{"formula": "tetragonal rutile SnO2", "case": "Mn_{Sn}, charge +1, spin 2, about C2v symmetry, nucleus: Mn with 6 O at 1.85 to 2.05 Å, part of the defect and with the most spin", "xc": "PBEsol on HSE06 geometries", "remark": "transition-metal guests' couplings missed their lab check; the orbital term is left out, and may be large", "⁵⁵Mn Fermi contact parameter [MHz]": -91.8, "A_aniso(⁵⁵Mn) (A∥ = A_iso + 2A_aniso) [MHz]": 3.89}
{"formula": "hexagonal La2O3", "case": "Mn_{La}, charge +1, spin 3/2, about Cs symmetry, nucleus: Mn with 4 O at 1.76 to 1.83 Å, part of the defect and with the most spin", "xc": "r2SCAN on HSE06 geometries", "remark": "transition-metal guests' couplings missed their lab check; this charge is never the stable one; the orbital term is left out, and may be large", "⁵⁵Mn Fermi contact parameter [MHz]": -96.3, "A_aniso(⁵⁵Mn) (A∥ = A_iso + 2A_aniso) [MHz]": -8.83}